DFT results

Task: estimate the rev-vdW-DF2 result for hexagonal molybdenum(IV) selenide (space group P6̄m2) (pressure: 2 GPa).
Answer: volume 20 Å³/atom

Q: What does r2SCAN give for Ca3La6BC2Sn3 (space group C2/m)?
A: The formation energy is -0.5 eV/atom.

Task: estimate the r2SCAN result for orthorhombic V₆AlGa (space group Amm2).
Answer: reflectance at 589 nm 53.63 %, refractive index at 589 nm 3.655, extinction coefficient at 589 nm 3.141, refractive index at 193 nm 1.568 and extinction coefficient at 193 nm 1.978

Q: What does HSE06 give for cubic Pb₂SnTiO₆ (space group Fm3̄m) (under biaxial strain of +0.75% in the (001) plane)?
A: The calculated smallest direct gap is 3.623 eV.